Computed values

Q: What does harmonic transition-state theory on RPBE//rev-vdW-DF2 give for the reaction NiCp(NO)* → Ni(cyclo[CCHCHCHCH])(NO)* + H* on Al/Ni-terminated NiAl(110) precovered with 2.1 CH3CH(CH2)CH3 per nm² (surface cell area 0.94 nm²) (remark: may be too fast, as any rise to the separated fragments isn't counted)?
A: The log10 of the rate constant of the forward reaction in s⁻¹ at 200 °C is -4.8, the log10 of the rate constant of the forward reaction in s⁻¹ at 300 °C is -1.7, the log10 of the rate constant of the forward reaction in s⁻¹ at 400 °C is 0.5 and the log10 of the probability of reaction per impinging gas molecule at 300 °C, provided the layer does not block it is -17.6.

Task: estimate the optB88-vdW//rev-vdW-DF2 result for Ir(CH3C(O)CHC(CH2)O)(C2H4)2 on Ir(100) (remark: the same calculation in rev-vdW-DF2 missed its lab check; a bond is so stretched that an adsorbate may be little more than its pieces).
Answer: formation energy relative to Ir(s), CH4(g), H2O(g) and H2(g) 6.57 eV

Task: estimate the RPBE//rev-vdW-DF2 result for PtI2(ads) on Pt(111) (remark: the same calculation in rev-vdW-DF2 missed its lab check).
Answer: adsorption energy (negative values indicate binding) -2.71 eV and energy of formation from Pt(s), HI(g) and H2(g) -1.59 eV

Q: What does DFT (r2SCAN) give for an O atom (bonded to 3 In; 2.95 Å from the defect) at an O vacancy with one H 2.8 Å away (charge -1; as H on metal; the missing O was bonded to 4 In; the metals nearest to the vacant site are In at 1.7 Å, In at 2.0 Å, In at 2.2 Å, In at 2.4 Å and Ga at 3.4 Å) in amorphous In-Ga-Zn-O (In:Ga:Zn = 3:2:1) (remark: not checked against measurements; a learned potential made the glass; it may ionize in a larger cell; metals trap two of the electrons, and in HSE06 such forms are almost never as stable as charge +1; without the cell's charged background, about 0.2 eV higher per unit of positive charge; with the core hole its sign may differ)?
A: The initial-state contribution to the O 1s binding energy shift from the average over O atoms in the defect-free film is -0.54 eV and the ΔE_B(O 1s, initial state) with respect to the same site in the defect-free cell is -0.18 eV.

Task: estimate the DFT (r2SCAN) result for GaSb (space group F-43m) (in shear on (001) along [110], other stresses relaxed).
Answer: τ_true at shear strain γ = 21% 7.18 GPa, τ_true at shear strain γ = 24.5% 7.71 GPa, τ_true at shear strain γ = 28% 8.02 GPa, τ_true at shear strain γ = 31.5% 7.89 GPa and τ_true at shear strain γ = 35% 7.13 GPa

Q: What does RPBE ΔSCF on r2SCAN+rVV10 geometries give for an N atom (bonded to C and Mo, and to Ru of the surface) of intact adsorbed Mo(NtBu)2(NMe2)2 on bare Ru(0001) surface (coverage = 0.63/nm2) (remark: not checked against measurements; partly dissociated, with a bond stretched by over 18%)?
A: The core-level N 1s binding-energy shift (relative to N bonded to C and Mo in gaseous Mo(NtBu)2(NMe2)2, after adding the adsorbate-free surface's work function) is -0.03 eV.

Q: What does rev-vdW-DF2 give for the reaction Zr(CH3)2* + H* → Zr(CH3)* + CH4* on Si-terminated ZrSi2(021) (axes c < a < b) (remark: this method missed its lab check; the saddle is only one stage's, and another may be higher; DFT didn't follow the whole path)?
A: The activation energy E_a (reference: reactants adsorbed separately) is 1.11 eV.

Q: What does DFT (PBEsol) give for polar orthorhombic (Pca21) ZrO2 with Er on 6.25% of the cation sites and compensating vacancies on 1.56% of the O sites (ε = 0% (biaxial), (001) film, Zr30Er2O63 SQS supercell, uniform P reversal, spacer and polar layers trading places) (remark: not checked against measurements)?
A: The polarization switching barrier is 34.0 meV per formula unit, the ΔE between final and initial polarization states, E_final − E_initial, with dopants kept on their original sites is 15.7 meV per formula unit and the half the switched polarization along c is 48.6 μC/cm².